First-principles data

| Crystal | Space group | Case | Functional | Adsorption energy of CO by the try's functional [eV] |
|---|---|---|---|---|
| PbZnF6 | R-3, #148 | (01-12) surface plane | r²SCAN | -0.41 |
| NaErCl4 | P2/c | (010) surface | r²SCAN+rVV10 | -0.31 |